Simulation summary

crystal & symmetry & theory & theoretical band gap [eV] \\
\hline
SnP7 & R-3 & DFT-HSE06 & 2.3 \\
SiPN3 & Cc & DFT-HSE06 & 5.8 \\
BeCO3 & R3 & r2SCAN0 & 8.0 \\
β-CoCsO$_{2}$ & - & DFT-r2SCAN & 0.4 \\